Computed values

We ran PBEsol on BiLaO2Te (space group I4mm) and found that its lowest optical phonon at the zone centre (negative if imaginary) is 54.21 cm⁻¹.
When AlN (space group F-43m) (-3% uniaxial strain along [110]) is calculated with PBEsol, the lowest optical phonon at the zone centre (negative if imaginary) is 652.8 cm⁻¹, the mean electronic relative permittivity is 4.634 and the long-wavelength refractive index (mean over directions) is 2.153. When unstrained AlN (wurtzite, P63mc) is measured, the refractive index is 2.15 (300 K, infrared). When unstrained AlN (zinc blende, F-43m) is measured, the electronic permittivity is 4.2.
When ThAgLiRb2O4 (space group Cm) is calculated with r2SCAN, the lowest optical phonon at the zone centre (negative if imaginary) is 58.72 cm⁻¹.
When Cu2LaSi (space group R-3m) (lattice fixed to that of LaNi2Si) is calculated with MACE-MPA-0 (machine-learned potential), the lowest optical phonon at the zone centre (negative if imaginary) is 72.95 cm⁻¹.